First-principles data

formula & case & method & remark & log10 of the rate constant of the reaction from the adsorbed state in s⁻¹ (250 °C) \\
\hline
amorphous SiO2 with 4.1 OH per nm², carrying the product of O-H* + Ru(dmpd)2 → O-Ru(dmpd)* + Hdmpd & reaction Ru(dmpd)* + H2 → RuH(dmpd)* + H* (with that H on an atom that held the fragment), lateral cell area 1.45 nm², under 10 Pa of gas & transition-state theory on optB88-vdW//r²SCAN+rVV10 & not checked against measurements; one patch of a glass that a learned potential made; the precursor's own reaction is doubtful; the slab has a lower form & 4.3 \\
amorphous Al₂O₃ surface bearing 7.2 OH groups per nm² & reaction [C2H5O]* + Ru(EtCp)2 → EtCp* + [C2H5O]Ru(EtCp) (Ru(EtCp)2 = bis(ethylcyclopentadienyl)ruthenium) at a full inhibitor layer of ethanol (bound by EtOH + OH* → C2H5O* + H2O; 5.4 per nm²), lateral cell area 1.11 nm², under 10 Pa of gas & transition-state theory on HSE06-D3(BJ)//r²SCAN+rVV10 & not checked against measurements; from a constrained structure, not a true saddle; one patch of a glass that a learned potential made; the slab has a lower form; with estimated vibrations & -37.1 \\
amorphous HfO2 with 6.7 OH per nm² & reaction O-H* + HfCp(NMe2)3 → O-Hf(C5H5)(NMe2)2* + HNMe2 (HfCp(NMe2)3 = (cyclopentadienyl)tris(dimethylamido)hafnium) at a full inhibitor layer of hexanethiol (bound by HexSH + OH* → C6H13S* + H2O; 4.2 per nm²), less one molecule per cell,, 1.19 nm² cell, gas at 10 Pa & transition-state theory on optB88-vdW//r²SCAN+rVV10 & not checked against measurements; a surface atom is drawn up, over an unknown barrier; an unconfirmed saddle; one patch of a glass that a learned potential made; with estimated vibrations & -8.3 \\
bare W(110) surface & reaction HfCp(NMe2)3 → Hf(NMe2)3* + C5H5* (HfCp(NMe2)3 = (cyclopentadienyl)tris(dimethylamido)hafnium), lateral cell area 1.13 nm², under 10 Pa of gas & transition-state theory on rev-vdW-DF2//r²SCAN+rVV10 & this method missed its lab check on sticking probabilities; a higher saddle may lie on the way; crowded by its periodic images; the adsorbed molecule has a nearly broken bond; the saddle may be that of another motion; with estimated vibrations & -1.7 \\
amorphous Si₃N₄, surface groups: 4.3 NH₂/nm² + 4.3 NH/nm² & reaction RuCpEt(CO)2 → Ru(C5H5)Et(CO)* + CO (RuCpEt(CO)2 = dicarbonyl(cyclopentadienyl)(ethyl)ruthenium) at a full inhibitor layer of acetylacetone (enol) (bound by Hacac + NH2* → C5H7O2* + NH3; 3.4 per nm²), lateral cell area 1.16 nm², under 10 Pa of gas & transition-state theory on optB88-vdW//r²SCAN+rVV10 & not checked against measurements; a structure isn't fully relaxed; from a constrained structure, not a true saddle; its edge-sharing tetrahedra may be unusually reactive; one patch of a glass that a learned potential made; the slab has a lower form; with estimated vibrations & -58.9 \\
bare TiN(100) slab & reaction [C2H5O]* + Mo(PhEt)2 → [C2H5O]Mo(PhEt)* + PhEt (Mo(PhEt)2 = bis(ethylbenzene)molybdenum) at a full inhibitor layer of ethanol (bound by EtOH → C2H5O* + ½ H2; 6.7 per nm²), lateral cell area 1.78 nm², under 10 Pa of gas & transition-state theory on optB88-vdW//r²SCAN+rVV10 & not checked against measurements; from a constrained structure, not a true saddle; its electronic state is in doubt; with estimated vibrations & -20.4 \\